Calculated properties

Compound, Case, Method, Remark, C_Q(¹⁷O) [MHz]
amorphous InGaZnO₄ with a low mass density of 4.75 g cm⁻³, "O atom (bonded to 1 In and 2 Ga; 3.06 Å from the defect) at interstitial H (charge -1; as H on metal; nearest metals Ga at 1.6 Å, In at 2.3 Å, Zn at 2.7 Å, Ga at 3.0 Å and Ga at 3.0 Å)", LAK on r2SCAN geometries, such values missed their lab check; a learned potential made the glass; usually not the lowest form at this charge; includes a lasting rearrangement of the glass, 5.38